DFT results

magnesium mercury selenide Mg3Hg4Se7 (R3m, No. 160), R3m ordered phase, 14% dissimilar pairs; hybrid DFT (HSE06); energy of formation: -0.8 eV/atom
Zn6SnSSe6 (R3m, No. 160); DFT (PBEsol); theoretical smallest direct gap: 0.718 eV
tantalum lead carbide Ta3PbC (Cmcm, No. 63); HISS; theoretical band gap: 0.0 eV
hafnium titanium platinum sulfide HfTiPtS6 (Cm, No. 8); r²SCAN+rVV10; volume: 20 Å³/atom
intermetallic La2CoAg (P21/m, No. 11); DFT (r2SCAN); volume: 25 Å³/atom
C2MgN2Se2 (P21/c), at 1.5 GPa; r²SCAN+D3(BJ); volume: 18 Å³/atom
intermetallic Ti3Cu4 (I4/mmm, No. 139), uniaxial strain ε = +1.5% along [110]; PET-OMat-S (machine-learned potential); energy relative to the unstrained cell: 1.818 meV/atom; uniaxial stress, positive in tension: 2.842 GPa
intermetallic LaCu2Ga2 (P4/nmm, No. 129); MACE-MPA-0 (machine-learned potential) (remark: without LO-TO splitting); top optical phonon: 183 cm-1
molybdenum ruthenium germanide MoRu3Ge4 (R3, No. 146); DFT-LDA; density of states within about 0.2 eV of the Fermi level: 0.733 states/eV per atom
C11H17NO3 (P1), -0.75% uniaxial strain along [001]; r²SCAN+D3(BJ) (remark: doubtful); mean electron mass: 4.87 m_e
intermetallic RuPt2AgIr4 (R-3m, No. 166); DFT (r2SCAN); net moment: 0.6 μB/atom
CO2 phase III, P = 1 GPa; HSE06+D3; mean electron mass: 0.70 m_e
intermetallic Hf5Ta (P-62m, No. 189); DFT-LDA (remark: doubtful: it includes the strain energy of another functional's geometry); energy of formation: 0.1 eV/atom
Mg2Sc2O5 (P63/mmc); HSE12s; mean electron mass: 0.77 m_e
SiO2 (Ia-3d, No. 230); DFT (PBEsol); lattice constant a: 13.58 Å; density: 1.914 g/cm³; mean distance to the nearest neighbour: 1.617 Å; shortest distance from O to its first shell of neighbours: 1.617 Å; longest distance from O to its first shell of neighbours: 1.620 Å; vs measured: SiO2 (amorphous): density = 2.27 g/cm³ (300 K)
C6H4S4 (P21/c); SG4; theoretical smallest direct gap: 1.216 eV
copper bismuth aluminum selenide Cu2BiAlSe4 (I-42m, No. 121), constrained to the Cu2TlAlSe4 lattice; DFT (r2SCAN); mean electron mass: 0.69 m_e
intermetallic Ba2Mg4CoPt (Amm2, No. 38), Amm2 ordered phase, 44% dissimilar pairs; DFT (PBEsol); energy of formation: -0.2 eV/atom
Y3Ga2SiGe (Cm, No. 8); PET-OMAD-S (machine-learned potential); lowest optical phonon at the zone centre (negative if imaginary): 73.77 cm⁻¹
tantalum niobium molybdenum carbide TaNb2MoC4 (P-1, No. 2), C2/m ordered phase; DFT (r2SCAN); volume: 11 Å³/atom
intermetallic Cr3Au (Cmmm, No. 65); DFT (PBEsol) (remark: not the ground state; doubtful); volume: 13 Å³/atom
Rh2NiAg3 (C2/m); DFT (r2SCAN); spin polarisation near the Fermi level: -52.27 %; largest spin moment on one atom: 0.969 μB
ScInGaAlO6 (R3); DFT (PBEsol); theoretical smallest direct gap: 2.705 eV
lead cadmium fluoride PbCdF4 (P4/mmm, No. 123), P = 20 GPa; hybrid DFT (HSE06); theoretical band gap: 4.6 eV